{"compound": "Co1 O3 Rb2", "space_group": "Cmce, no. 64", "method": "DFT (r2SCAN)", "remark": "not the ground state", "magnetic moment [μB/atom]": 0.8}
{"compound": "Au2 Hf1 Zn1", "system": "thin film exposing the (110) face, ca. 9 Å thick, outermost hafnium exchanged for manganese", "method": "DFT-PBEsol", "magnetic moment [μB/atom]": 0.6}
{"compound": "Heusler GdPd₂In", "method": "DFT (r2SCAN)", "magnetic moment [μB/atom]": 1.8}
{"compound": "Ba1 Bi1 O6 Rh1", "space_group": "P312, no. 149", "system": "(11-20) slab, film 10.8 angstroms in thickness", "method": "hybrid DFT (HSE06)", "magnetic moment [μB/atom]": 0.1}
{"compound": "Ru1 Ta1 Zr1", "system": "thin film exposing the (110) face, ca. 11 Å thick, outermost ruthenium exchanged for cobalt", "method": "DFT-PBEsol", "magnetic moment [μB/atom]": 0.0}
{"compound": "Ga2 Mn1 O8 W1", "space_group": "Cmmm, no. 65", "system": "(100) slab, film 9.5 angstroms in thickness", "method": "DFT-PBEsol", "magnetic moment [μB/atom]": 0.2}
{"compound": "Pt1 S4 V1", "space_group": "C2/m, no. 12", "method": "r2SCAN+rVV10", "magnetic moment [μB/atom]": 0.2}
{"compound": "O12 V6 W1", "space_group": "R-3, no. 148", "system": "(10-11) slab, film 11.2 angstroms in thickness", "method": "r2SCAN+rVV10", "magnetic moment [μB/atom]": 0.6}
{"compound": "Mo1 O4 Y1", "space_group": "I4₁/amd, no. 141", "method": "HISS", "magnetic moment [μB/atom]": 0.2}
{"compound": "Ir6NiGa5", "system": "(001) film, about 13 Å thick ({110} on the underlying cubic axes), with In for the outermost Ga", "method": "hybrid DFT (HSE06)", "magnetic moment [μB/atom]": 0.1}
{"compound": "Co3 Ni2 Pt4", "space_group": "C2/m, no. 12", "method": "hybrid DFT (HSE06)", "magnetic moment [μB/atom]": 1.1}
{"compound": "CuAuO2", "space_group": "P63/mmc", "method": "optPBE-vdW", "magnetic moment [μB/atom]": 0.3}